DFT results

formula; theory; remark; hopping diffusion barrier in the easiest direction [eV]
single tungsten adatom on copper (111) subjected to 3% in-plane biaxial compression; PBEsol; not checked against measurements; 0.043